Ba3Ti2O7 in Imm2 was studied in SG4, where its computed band gap E_g equals 2.04 eV.
ZrSnSe2S2 in P-4 (at 3 GPa) was studied in r²SCAN, where its effective mass of electrons equals 0.57 m_0.
Pd₁₈Mo₂MgLi₃ in I4mm was studied in GGA-PBEsol, where its density of states within about 0.4 eV of the Fermi energy equals 0.888 states/eV per atom.
ZrHfPb₂O₆ in Fm3̄m was studied in SevenNet-l3i5 (machine-learned potential), where its lowest zone-centre optic mode frequency (negative when imaginary) equals -166.2 1/cm.
Within PET-OMat-S+D3(BJ) (machine-learned potential), AlInY₂N₄ in C2/m is found to have a lowest zone-centre optic mode frequency (negative when imaginary) of 109.0 1/cm.
LuLaH₂O₂S₂ in Pm was studied in r²SCAN, where its computed minimum direct band gap equals 3.324 eV.
Within r²SCAN, TaTiScO₆ in P3̄1c is found to have a direction-averaged hole mass m_h (harmonic mean) of 1.195 m_0.
Cr₄C₃O in Cmmm was studied in GGA-PBEsol, where its bulk modulus K equals 289 GPa.
MoSe₂ in P2₁/m was studied in r2SCAN+D3(BJ), where its unit cell dimension a equals 5.937 angstrom, its b-axis length equals 3.284 angstrom, its unit cell dimension c equals 6.548 angstrom, its density equals 6.608 g/cm3, its average distance from each atom to its closest neighbor equals 2.531 angstrom and its angle β between the conventional lattice vectors a and c equals 91.61 deg. As measured, MoSe2 (P63/mmc) has a density of 6.9 g/cm³.
Within HSE, HfMo3C2N2 in R-3m is found to have a computed band gap E_g of 0.00 eV.
Within HSE, CuPtIr₂ in P4/mmm is found to have a θ_D from elastic constants of 341.1 K.
Within PET-OMAD-S (machine-learned potential), PdIrGe in P4/nmm (+2% (100) biaxial strain, out-of-plane dimension fixed) is found to have an E_strain of 15.61 meV atom⁻¹ and a mean in-plane normal stress in the tension-positive convention of 7.707 GPa.